{"formula": "Dion–Jacobson CsBa2Ta3O10", "case": "Ti-on-Ta substitution (Ti(Ta)), Wyckoff 1d, x = 0.5, y = 0.5, z = 0.5", "xc": "r2SCAN with HSE06 band edges", "remark": "further charges may be stable", "ZPL energy for electron capture by the 0 charge state [eV]": 2.41, "Franck–Condon shift for electron capture at charge 0 [eV]": 1.03, "mean phonon energy of the q → q − 1 electron-capture transition with q = 0 [meV]": 55, "Huang–Rhys factor S (lower bound, electron capture, q = 0)": 18.7, "classical barrier for nonradiative electron capture in the 0 charge state [eV]": 0.46, "emission peak energy for radiative electron capture in charge state 0 [eV]": 1.38}
{"formula": "tetragonal Mg2CdZn2Te5", "sg": "I-4m2", "case": "(001) face, outermost layer half a plane of Zn, subsurface Te and Cd, from the bulk band edges", "xc": "HSE06", "IP [eV]": 5.70}
{"formula": "monoclinic BaMgIn11", "sg": "C2/m", "case": "(010) face, outermost layer 2 In, subsurface 2 In and 2 In", "xc": "r2SCAN", "work function φ [eV]": 4.05}
{"formula": "orthorhombic BaSi2O2N2", "sg": "Pbcn", "case": "vanadium-on-Si substitution", "xc": "r2SCAN with HSE06 band edges", "transition level ε(+/0) measured from the VBM [eV]": 2.49, "transition level ε(+/0) measured down from the CBM [eV]": 1.95, "transition level ε(0/−) measured from the VBM [eV]": 3.58, "transition level ε(0/−) measured down from the CBM [eV]": 0.86}
{"formula": "Hf5Al3N", "sg": "P63/mcm", "xc": "r2SCAN", "formation energy from the elements [eV/atom]": -0.74}
{"formula": "tetragonal DyOs2Si2", "sg": "I4/mmm", "case": "(103) face, outermost layer Os, subsurface Si", "xc": "r2SCAN", "work function φ [eV]": 4.40}
{"formula": "NiAs-type molybdenum mononitride", "case": "(10-11) face, outermost layer N, subsurface Mo", "experiment": "MoN (phase not stated): work function = 5.33 eV (capacitor top electrode material)", "xc": "r2SCAN", "work function φ [eV]": 4.17}
{"formula": "2H-tungsten disulfide", "case": "pair made of a missing W atom and a Mo-on-W substitution (v(W)–Mo(W))", "xc": "HSE06", "complex binding energy (EF at the VBM, positive if bound) [eV]": -0.10, "complex binding energy (EF at midgap, positive if bound) [eV]": -0.02, "complex binding energy (neutral defects, positive if bound) [eV]": -0.10}